DFT results

When PtSi2 [Pnnm] (on the lattice of PtGe2) is calculated with TPSS, the N(E) within ~0.2 eV of EF is 0.377 states/eV per atom.

When Cu₃Mo₂Ni₃ [P6̄m2, no. 187] (+3.6% [0001]/[112̄0] shear strain) is calculated with mBEEF, the N(E) within ~0.2 eV of EF is 1.236 states/eV per atom.